According to PBEsol+D3(BJ), ordered Rb0.5Na0.5HO (Pm) has a volume of 15 Å³/atom.
At the PET-OMat-S (machine-learned potential) level, Cd2MgZnTe4 (P2221) (2 + 2 superlattice) shows a volume of 34 Å³/atom.